{"formula": "C7H9BrCuN", "sg": "C2/c", "xc": "r2SCAN+rVV10 shifted to the HSE06 gap", "calculated onset above band gap [eV]": 0.33, "onset of direct absorption at 10 per μm [eV]": 3.85, "direct absorption at 589 nm [per μm]": 0.00, "efficiency of an ideal solar cell 0.5 μm thick by direct absorption [%]": 4.2}
{"formula": "PbBi2Te2S2", "sg": "R-3m", "xc": "r2SCAN+rVV10 shifted to the HSE06 gap", "calculated onset above band gap [eV]": 0.48, "onset of direct absorption at 10 per μm [eV]": 1.82, "direct absorption at 589 nm [per μm]": 22, "efficiency of an ideal solar cell 0.5 μm thick by direct absorption [%]": 19.8}
{"formula": "LuAgTe2", "sg": "P-3m1", "xc": "r2SCAN+rVV10 shifted to the HSE06 gap", "calculated onset above band gap [eV]": 0.76, "onset of direct absorption at 10 per μm [eV]": 2.17, "direct absorption at 589 nm [per μm]": 8.2, "efficiency of an ideal solar cell 0.5 μm thick by direct absorption [%]": 12.2}
{"formula": "YBO2Te", "sg": "Cmc2_1", "xc": "r2SCAN shifted to the HSE06 gap", "calculated onset above band gap [eV]": 0.75, "onset of direct absorption at 10 per μm [eV]": 3.25, "direct absorption at 589 nm [per μm]": 0.00, "efficiency of an ideal solar cell 0.5 μm thick by direct absorption [%]": 4.7}
{"formula": "KRaBiTeO6", "sg": "P4/nmm", "xc": "r2SCAN shifted to the HSE06 gap", "calculated onset above band gap [eV]": 1.28, "onset of direct absorption at 10 per μm [eV]": 3.98, "direct absorption at 589 nm [per μm]": 0.00, "efficiency of an ideal solar cell 0.5 μm thick by direct absorption [%]": 0.2}
{"formula": "Cs2TlUCl8", "sg": "P2/m", "xc": "r2SCAN+U shifted to the HSE06 gap", "calculated onset above band gap [eV]": 0.17, "onset of direct absorption at 10 per μm [eV]": 3.81, "direct absorption at 589 nm [per μm]": 2.7, "efficiency of an ideal solar cell 0.5 μm thick by direct absorption [%]": 21.2}
{"formula": "SmErCr2O8", "sg": "F222", "xc": "r2SCAN+U shifted to the HSE06 gap", "remark": "4f levels left out", "calculated onset above band gap [eV]": 0.31, "onset of direct absorption at 10 per μm [eV]": 2.34, "direct absorption at 589 nm [per μm]": 0.00, "efficiency of an ideal solar cell 0.5 μm thick by direct absorption [%]": 9.6}
{"formula": "CaBi2O5", "sg": "P2_1/c", "xc": "r2SCAN shifted to the HSE06 gap", "calculated onset above band gap [eV]": 0.01, "onset of direct absorption at 10 per μm [eV]": 2.32, "direct absorption at 589 nm [per μm]": 0.00, "efficiency of an ideal solar cell 0.5 μm thick by direct absorption [%]": 19.2}
{"formula": "Ba3Al2N4", "sg": "Pnna", "xc": "r2SCAN shifted to the HSE06 gap", "calculated onset above band gap [eV]": 0.42, "onset of direct absorption at 10 per μm [eV]": 3.56, "direct absorption at 589 nm [per μm]": 0.00, "efficiency of an ideal solar cell 0.5 μm thick by direct absorption [%]": 4.2}
{"formula": "Rb2Bi2S3F2", "sg": "C2/m", "xc": "r2SCAN+rVV10 shifted to the HSE06 gap", "calculated onset above band gap [eV]": 0.03, "onset of direct absorption at 10 per μm [eV]": 2.90, "direct absorption at 589 nm [per μm]": 0.00, "efficiency of an ideal solar cell 0.5 μm thick by direct absorption [%]": 18.7}
{"formula": "PbVOBr4", "sg": "C2", "xc": "r2SCAN+U+rVV10 shifted to the HSE06 gap", "calculated onset above band gap [eV]": 0.26, "onset of direct absorption at 10 per μm [eV]": 3.58, "direct absorption at 589 nm [per μm]": 0.00, "efficiency of an ideal solar cell 0.5 μm thick by direct absorption [%]": 5.4}
{"formula": "NaBi2RhO6", "sg": "R3", "xc": "r2SCAN shifted to the HSE06 gap", "calculated onset above band gap [eV]": 0.05, "onset of direct absorption at 10 per μm [eV]": 1.17, "direct absorption at 589 nm [per μm]": 38, "efficiency of an ideal solar cell 0.5 μm thick by direct absorption [%]": 31.5}
{"formula": "CsRe3Se4Br2", "sg": "P2_1/c", "xc": "r2SCAN+rVV10 shifted to the HSE06 gap", "calculated onset above band gap [eV]": 0.28, "onset of direct absorption at 10 per μm [eV]": 2.91, "direct absorption at 589 nm [per μm]": 0.00, "efficiency of an ideal solar cell 0.5 μm thick by direct absorption [%]": 12.9}
{"formula": "SrAgBiSe3", "sg": "P2_1/m", "xc": "r2SCAN+rVV10 shifted to the HSE06 gap", "calculated onset above band gap [eV]": 0.51, "onset of direct absorption at 10 per μm [eV]": 2.70, "direct absorption at 589 nm [per μm]": 1.0, "efficiency of an ideal solar cell 0.5 μm thick by direct absorption [%]": 16.9}
{"formula": "Ba2Sr2BiSbO", "sg": "I4mm", "xc": "r2SCAN+rVV10 shifted to the HSE06 gap", "calculated onset above band gap [eV]": 0.02, "onset of direct absorption at 10 per μm [eV]": 2.37, "direct absorption at 589 nm [per μm]": 7.5, "efficiency of an ideal solar cell 0.5 μm thick by direct absorption [%]": 30.3}
{"formula": "Cs2Tb6N2Te7", "sg": "C2/m", "xc": "r2SCAN+rVV10 shifted to the HSE06 gap", "remark": "4f levels left out", "calculated onset above band gap [eV]": 0.38, "onset of direct absorption at 10 per μm [eV]": 2.80, "direct absorption at 589 nm [per μm]": 8.4, "efficiency of an ideal solar cell 0.5 μm thick by direct absorption [%]": 21.8}
{"formula": "Sb4S5Cl2", "sg": "Pnma", "xc": "r2SCAN+rVV10 shifted to the HSE06 gap", "calculated onset above band gap [eV]": 0.41, "onset of direct absorption at 10 per μm [eV]": 3.23, "direct absorption at 589 nm [per μm]": 0.00, "efficiency of an ideal solar cell 0.5 μm thick by direct absorption [%]": 7.3}
{"formula": "CaGeS2", "sg": "Pmc2_1", "xc": "r2SCAN shifted to the HSE06 gap", "calculated onset above band gap [eV]": 0.06, "onset of direct absorption at 10 per μm [eV]": 1.78, "direct absorption at 589 nm [per μm]": 13, "efficiency of an ideal solar cell 0.5 μm thick by direct absorption [%]": 29.8}
{"formula": "Rb3ScAs2", "sg": "Ibam", "xc": "r2SCAN+rVV10 shifted to the HSE06 gap", "calculated onset above band gap [eV]": 0.76, "onset of direct absorption at 10 per μm [eV]": 2.38, "direct absorption at 589 nm [per μm]": 3.0, "efficiency of an ideal solar cell 0.5 μm thick by direct absorption [%]": 12.6}
{"formula": "LiCdInO3", "sg": "P21/m", "xc": "r2SCAN shifted to the HSE06 gap", "calculated onset above band gap [eV]": 0.40, "onset of direct absorption at 10 per μm [eV]": 3.95, "direct absorption at 589 nm [per μm]": 0.00, "efficiency of an ideal solar cell 0.5 μm thick by direct absorption [%]": 5.8}
{"formula": "Cs3Y2ScSe6", "sg": "C2/m", "xc": "r2SCAN+rVV10 shifted to the HSE06 gap", "calculated onset above band gap [eV]": 0.80, "onset of direct absorption at 10 per μm [eV]": 3.38, "direct absorption at 589 nm [per μm]": 0.00, "efficiency of an ideal solar cell 0.5 μm thick by direct absorption [%]": 1.9}
{"formula": "CsIn3", "sg": "I-4m2", "xc": "r2SCAN shifted to the HSE06 gap", "calculated onset above band gap [eV]": 0.17, "onset of direct absorption at 10 per μm [eV]": 0.60, "direct absorption at 589 nm [per μm]": 88, "efficiency of an ideal solar cell 0.5 μm thick by direct absorption [%]": 2.6}
{"formula": "ordered Ba0.5Ca2.5As2", "sg": "C2/m", "xc": "r2SCAN+rVV10 shifted to the HSE06 gap", "calculated onset above band gap [eV]": 0.39, "onset of direct absorption at 10 per μm [eV]": 2.21, "direct absorption at 589 nm [per μm]": 8.4, "efficiency of an ideal solar cell 0.5 μm thick by direct absorption [%]": 25.0}
{"formula": "Ba2MnNbO6", "sg": "I4/mmm", "xc": "r2SCAN+U shifted to the HSE06 gap", "calculated onset above band gap [eV]": 0.46, "onset of direct absorption at 10 per μm [eV]": 4.58, "direct absorption at 589 nm [per μm]": 0.00, "efficiency of an ideal solar cell 0.5 μm thick by direct absorption [%]": 4.5}